GGA-PBEsol gives an isolated Ru adatom on Mo(110) with 25% Ir in the top layer (remark: not checked against measurements; the added element's arrangement is assumed) an adatom migration barrier for hopping in the most favourable direction of 0.880 eV.

r2SCAN+rVV10 predicts that a single Ru adatom on two layers of pseudomorphic Ag on W(110) (remark: not checked against measurements; the adatom is partly embedded, or the surface buckles under it; probably depends on the cell's size; the added element's arrangement is assumed) has an adatom migration barrier for hopping in the most favourable direction of 0.340 eV.

GGA-PBEsol gives an isolated Ru adatom on Cu(111) with 25% Ge in the top layer (remark: not checked against measurements; functionals disagree on its spin; the added element's arrangement is assumed) an adatom migration barrier for hopping in the most favourable direction of 0.366 eV and an activation energy for adatom exchange with a surface atom of 0.344 eV.

RPBE predicts that a single Mo atom adsorbed on Ru(0001) (remark: the same calculation in r2SCAN+rVV10 missed its lab check on barriers) has an adatom migration barrier for hopping in the most favourable direction of 0.557 eV.